First-principles data

DFT (r2SCAN) run on TiCo2IrSi5 (space group P3m1), -0.5% biaxial strain in the (0001) plane finished: atomic volume = 13.9 Å3/atom
DFT (PBEsol) run on BaPtIrGa2 (space group I-4m2) finished: enthalpy of formation = -0.60 eV per atom
MACE-MPA-0 (machine-learned potential) run on TmAgTe2 (space group R-3m) finished: K0 = 44 GPa
DFT (PBEsol) run on Co3Pt (space group I4/mmm), -4.5% uniaxial strain along [001], other dimensions held finished: net magnetic moment μ = 1.34 μB per atom
DFT (r2SCAN) run on Cr4VSe8 (space group P-3m1) (remark: doubtful: it includes the strain energy of another functional's geometry) finished: enthalpy of formation = -0.76 eV per atom
MN12-SX run on KBaAs (space group P-62m), on the lattice of KBaSb finished: computed direct gap Eg,dir = 0.847 eV, hole eff. mass (directional harmonic avg.) = 0.492 m0
mBEEF run on Pt2Ni3Pb4 (space group P3m1), at 6 GPa finished: near-Fermi-level density of states (DOS, window half-width ≈ 0.2 eV) = 0.469 states/eV per atom
revM06 run on LaAuTe2 (space group Pc) finished: computed band gap = 3.25 eV